compound & symmetry & functional & principal index of refraction at λ = 589 nm with vibration direction 53° from c & index of refraction at 589 nm along a principal axis tilted 37° from b & 589 nm refractive index along an indicatrix axis inclined at 33° to a \\
\hline
triclinic C$_{28}$H$_{24}$N$_2$S$_2$ & P$\bar{1}$, no. 2 & r2SCAN+rVV10 shifted to the HSE06 gap & 1.70 & 2.10 & 2.37 \\